Computed values

Crystal; Theory; Remark; Result
F-43m CdS(110) on Immm Sr2PdO3(001); r²SCAN+rVV10; -; "ideal work of separation 0.67 J m-2; minimum interfacial distance 2.28 Å; dipole-induced potential shift at the interface 2.09 eV"
Cmcm ScGe(010) on R3m BaTiO3(11-20); r²SCAN+rVV10; this method failed a lab check: work of separation; ideal work of separation 1.49 J m-2
Ca3VN3(010) (Cmcm) covered by Pt3Ge(101) (I4/mcm); r²SCAN+rVV10 with HSE06 band edges; this method failed a lab check: a barrier's change between two metals on one substrate; "Ec − EF at the interface 1.22 eV; EF − Ev at the interface 0.68 eV"
zinc telluride (110) contacted by lead; r²SCAN; -; interface energy 0.25 J m-2